4H-silicon carbide, Si interstitial, 4H polytype, charge +3, spin 1/2, about C3v symmetry, nucleus: C with 4 Si at 1.89 to 1.91 Å, 2.68 Å from the atom with the most spin, mean of 3 alike | DD-PBE0 on HSE06 geometries (remark: this charge is never the stable one) | isotropic ¹³C hyperfine coupling constant: 19.6 MHz | dipolar ¹³C hyperfine coupling constant T (A∥ = a_iso + 2T): 3.91 MHz | atomic spin population (Voronoi partitioning): 0.043 electrons
C (carbon) (Fd-3m), As–vacancy pair (As_{C}–v_{C}), charge 0, spin 1/2, about C2h symmetry, nucleus: C with 4 C at 1.53 to 1.55 Å, 2.44 Å from the atom with the most spin, mean of 4 alike | DD-PBE0 on HSE06 geometries | isotropic ¹³C hyperfine coupling constant: 5.41 MHz | dipolar ¹³C hyperfine coupling constant T (A∥ = a_iso + 2T): 2.10 MHz | atomic spin population (Voronoi partitioning): 0.013 electrons